DFT results

orthorhombic Mg₂CdHg₂Te₅ [C222] by HSE => ΔE_mix vs. I4̄m2 Mg₂Cd₃Te₅ and I4̄m2 Mg₂Hg₃Te₅ 1.390 meV atom⁻¹